Computed values

underdense amorphous InGaZnO4 of density 5.24 g/cm³, O atom (bonded to 1 In and 2 Ga; 3.04 Å from the defect) at interstitial H (charge -1; as a hydroxyl; nearest metals Ga at 2.3 Å, Zn at 2.6 Å, Ga at 2.7 Å, Ga at 3.0 Å and In at 3.6 Å); HSE06 on r2SCAN geometries (remark: such values missed their lab check; a learned potential made the glass; metals trap two of the electrons, and in HSE06 such forms are almost never as stable as charge +1); NQCC C_Q for ¹⁷O 5.30 MHz